Simulation summary

formula  space group  case  theory  remark  result
D022 NbPd3  I4/mmm  r2SCAN structure  r2SCAN  -  areal ballistic conductance for transport normal to the (001) plane 0.452 ×10¹⁵ S/m²; areal ballistic conductance for transport normal to the (100) plane 0.591 ×10¹⁵ S/m²; areal ballistic conductance for transport normal to the (110) plane 0.634 ×10¹⁵ S/m²; areal ballistic conductance for transport normal to the (101) plane 0.564 ×10¹⁵ S/m²; areal ballistic conductance for transport normal to the (111) plane 0.614 ×10¹⁵ S/m²
O vacancy close to the SiO2/GaN interface for the two polar orientations of GaN  -  5.8 Å inside the a-SiO2 layer, measured from interface 1 with the Ga-face (0001) of GaN, site bonded to 2 Si atoms  TASK  one site in one model; a metastable level in HSE06; includes a wider rearrangement of the stack; not converged with the cell's size; the same calculation in HSE06 missed its lab check  Fermi level position above the GaN VBM where the stable charge state changes between +2 and +1 2.81 eV; Fermi level position above the GaN VBM where the stable charge state changes between +1 and 0 1.40 eV